{"compound": "H-loss channel forming NNN⁻ in DEA to gaseous HN3", "system": "parent molecule: hydrazoic acid", "method": "ωB97M-V//ωB97X-D3(BJ)", "remark": "not checked against measurements", "thermochemical threshold energy at 0 K [eV]": 1.26}
{"compound": "the gas-phase dissociative ionization e⁻ + HfF3(OH) → HfF3 + OH⁺ + 2 e⁻", "method": "r²SCAN-D4//ωB97X-D3(BJ)", "remark": "not checked against measurements", "thermochemical threshold energy at 0 K [eV]": 18.65}
{"compound": "gas-phase dissociative ionization e⁻ + TaF5(thf) → TaF4(thf) + F⁺ + 2 e⁻", "system": "thf: tetrahydrofuran", "method": "B2GP-PLYP-D3(BJ)//ωB97X-D3(BJ)", "remark": "not checked against measurements", "thermochemical threshold energy at 0 K [eV]": 23.77}
{"compound": "Br-loss channel forming MoCl3⁻ in DEA to gaseous MoCl3Br", "method": "CCSD(T)//ωB97X-D3(BJ)", "remark": "not checked against measurements; some of this molecule's thresholds have a large triples correction", "thermochemical threshold energy at 0 K [eV]": 0.26}